Calculated properties

* pristine (001) facet of monoclinic-phase WO₃, ordered monolayer of the thiol C18H38S (R-SH → RS* + H*, R = octadecyl, H* on a surface anion), 1.84 molecules per nm², 1 per cell: BEEF-vdW on rev-vdW-DF2 geometries (remark: this kind of calculation missed its lab check; such changes were mostly too negative; protons moved, so the layer isn't quite the equation's product) work function change upon coating (vacuum level shift, no band bending) -1.18 eV
* adsorbate-free α-Al₂O₃(0001), ordered monolayer of the phosphonic acid C18H39O3P (R-PO(OH)2 → RPO3H* + H*, R = octadecyl, H* on a surface anion), 3.41 molecules per nm², 2 per cell: BEEF-vdW on rev-vdW-DF2 geometries (remark: this kind of calculation missed its lab check; such changes were mostly too negative; protons moved, so the layer isn't quite the equation's product; includes a rearrangement of the surface) work function change upon coating (vacuum level shift, no band bending) 0.04 eV